Simulation summary

crystal & system & functional & remark & overall energy of reaction per atom etched [eV] \\
\hline
α-Al$_{2}$O$_{3}$(0001) slab with a fluorinated surface holding 15.3 F per nm² & reaction Al* + 3 F* + 3 Sn(acac)2(g) → Al vacancy + Al(acac)3(g) + 3 SnF(acac)(g) at a top Al atom (originally bonded to 3 O and 3 F), surface unit cell of 1.37 nm² & rev-vdW-DF2//r²SCAN+rVV10 & r2SCAN+rVV10 missed its lab check on which materials etch & 2.32 \\
α-AlF$_{3}$(01$\bar{1}$2) at its fivefold-coordinated site & reaction Al* + 3 F* + 2 HBr(g) → Al vacancy + AlFBr2(g) + 2 HF(g) at a top Al atom (originally bonded to 5 F), surface unit cell of 1.92 nm² & RPBE//r²SCAN+rVV10 & r2SCAN+rVV10 missed its lab check on which materials etch & 3.63 \\
HfF4(100) & reaction Hf* + 4 F* + 4 Hacac(g) → Hf vacancy + Hf(acac)4(g) + 4 HF(g) at a top Hf atom (originally bonded to 6 F), 1.52 nm² cell & rev-vdW-DF2//r²SCAN+rVV10 & r2SCAN+rVV10 missed its lab check on which materials etch & 3.04 \\